W$_{2}$FePt$_{9}$ (P4/mmm, tetragonal) / r²SCAN / cell length a: 3.937 Å / lattice parameter c: 11.72 Å / theoretical density: 19.92 g/cm3 / average nearest-neighbor distance: 2.741 Å